Within r2SCAN+rVV10//rev-vdW-DF2, the reaction Ir(acac)3(g) + 45/4 O2(g) → Ir(s) + 9 CO2(g) + 6 CO(g) + 6 H2(g) + 9/2 H2O(g) (acac: acetylacetonate) (remark: this method missed its lab check, putting depositions too far uphill) is found to have an electronic reaction energy of -35.87 eV, a reaction free energy with each gas at 1 bar (200 °C) of -46.04 eV, a reaction free energy with each gas at 1 bar (300 °C) of -47.87 eV and a reaction free energy with each gas at 1 bar (400 °C) of -49.71 eV.
Within optB88-vdW//rev-vdW-DF2, the reaction MoO2(acac)2(g) + 1/6 O3(g) → Mo(s) + 7/2 CH3CHO(g) + 3 CO(g) (acac: acetylacetonate) (remark: this method missed its lab check, putting depositions too far uphill) is found to have an electronic reaction energy of 5.55 eV, a reaction free energy with each gas at 1 bar (200 °C) of 0.84 eV, a reaction free energy with each gas at 1 bar (300 °C) of -0.04 eV and a reaction free energy with each gas at 1 bar (400 °C) of -0.92 eV.
the reaction 1/2 [CoCl2]2(g) + 3 SiH3N(CH3)2(g) → CoSi2(s) + 3 CH3NCH2(g) + SiCl2(g) + 6 H2(g) was studied in r2SCAN+rVV10//rev-vdW-DF2 (remark: this method missed its lab check, putting depositions too far uphill), where its electronic reaction energy equals 3.17 eV, its reaction free energy with each gas at 1 bar (200 °C) equals -1.25 eV, its reaction free energy with each gas at 1 bar (300 °C) equals -2.01 eV and its reaction free energy with each gas at 1 bar (400 °C) equals -2.79 eV.
Within rev-vdW-DF2, the reaction CH3OH(g) → 1/4 CO2(g) + 3/4 CH4(g) + 1/2 H2O(g) (remark: not checked against measurements) is found to have an electronic reaction energy of -0.68 eV, a reaction free energy with each gas at 1 bar (200 °C) of -0.99 eV, a reaction free energy with each gas at 1 bar (300 °C) of -1.04 eV and a reaction free energy with each gas at 1 bar (400 °C) of -1.09 eV.
Within r2SCAN+rVV10//rev-vdW-DF2, the reaction Ni(PF3)4(g) + SiHCl3(g) + H2(g) → NiSi(s) + 4 PF3(g) + 3 HCl(g) (remark: this method missed its lab check, putting depositions too far uphill) is found to have an electronic reaction energy of 4.03 eV, a reaction free energy with each gas at 1 bar (200 °C) of 0.87 eV, a reaction free energy with each gas at 1 bar (300 °C) of 0.26 eV and a reaction free energy with each gas at 1 bar (400 °C) of -0.33 eV.
the reaction Rh(C2H4)2Cp(g) + 25/2 N2O(g) → Rh(s) + 2 C2H4(g) + 5 CO2(g) + 25/2 N2(g) + 5/2 H2O(g) was studied in optB88-vdW//rev-vdW-DF2 (remark: this method missed its lab check, putting depositions too far uphill), where its electronic reaction energy equals -30.71 eV, its reaction free energy with each gas at 1 bar (200 °C) equals -37.44 eV, its reaction free energy with each gas at 1 bar (300 °C) equals -38.71 eV and its reaction free energy with each gas at 1 bar (400 °C) equals -40.00 eV.
the reaction NiCp(NO)(g) + Si2H6(g) → NiSi2(s) + 2 C2H2(g) + CO(g) + 2 H2(g) + NH3(g) was studied in optB88-vdW//rev-vdW-DF2 (remark: this method missed its lab check, putting depositions too far uphill), where its electronic reaction energy equals 1.12 eV, its reaction free energy with each gas at 1 bar (200 °C) equals -1.65 eV, its reaction free energy with each gas at 1 bar (300 °C) equals -2.19 eV and its reaction free energy with each gas at 1 bar (400 °C) equals -2.74 eV.
the reaction Co(CH2CHCH2)(CO)3(g) → Co(s) + C2H4(g) + 1/2 C2H2(g) + 3 CO(g) was studied in r2SCAN+rVV10//rev-vdW-DF2 (remark: this method missed its lab check, putting depositions too far uphill), where its electronic reaction energy equals 3.86 eV, its reaction free energy with each gas at 1 bar (200 °C) equals 1.16 eV, its reaction free energy with each gas at 1 bar (300 °C) equals 0.65 eV and its reaction free energy with each gas at 1 bar (400 °C) equals 0.15 eV.
Within RPBE//rev-vdW-DF2, the reaction 21 CuAl2(s) + Cu(hfac)2(g) → 4/3 Al2O3(s) + 10/3 Al4C3(s) + 4 AlF3(s) + 22 CuAl(s) + H2(g) (hfac: hexafluoroacetylacetonate) (remark: this method missed its lab check, putting depositions too far uphill) is found to have an electronic reaction energy of -42.80 eV, a reaction free energy with each gas at 1 bar (200 °C) of -40.77 eV, a reaction free energy with each gas at 1 bar (300 °C) of -40.23 eV and a reaction free energy with each gas at 1 bar (400 °C) of -39.68 eV.
the reaction Ti(N(CH3)2)2Cl2(g) + 15/4 [AlH(CH3)2]2(g) → Al3Ti(s) + 2 Al(N(CH3)2)(CH3)2(g) + 2 Al(CH3)2Cl(g) + 1/2 AlH2(CH3)(g) + 13/2 CH4(g) was studied in optB88-vdW//rev-vdW-DF2 (remark: this method missed its lab check, putting depositions too far uphill), where its electronic reaction energy equals -1.77 eV, its reaction free energy with each gas at 1 bar (200 °C) equals -5.00 eV, its reaction free energy with each gas at 1 bar (300 °C) equals -5.73 eV and its reaction free energy with each gas at 1 bar (400 °C) equals -6.43 eV.
the reaction 1/3 Ru3(CO)12(g) + 4 O3(g) → Ru(s) + 4 CO2(g) + 4 O2(g) was studied in rev-vdW-DF2 (remark: this method missed its lab check, putting depositions too far uphill), where its electronic reaction energy equals -14.83 eV, its reaction free energy with each gas at 1 bar (200 °C) equals -16.98 eV, its reaction free energy with each gas at 1 bar (300 °C) equals -17.44 eV and its reaction free energy with each gas at 1 bar (400 °C) equals -17.89 eV.
the reaction 5/2 [Al(CH3)2Cl]2(g) + 1/2 [RhCl3]2(g) + 3 H2(g) → RhAl(s) + 4 Al(CH3)Cl2(g) + 6 CH4(g) was studied in RPBE//rev-vdW-DF2 (remark: this method missed its lab check, putting depositions too far uphill), where its electronic reaction energy equals -8.32 eV, its reaction free energy with each gas at 1 bar (200 °C) equals -10.53 eV, its reaction free energy with each gas at 1 bar (300 °C) equals -11.05 eV and its reaction free energy with each gas at 1 bar (400 °C) equals -11.54 eV.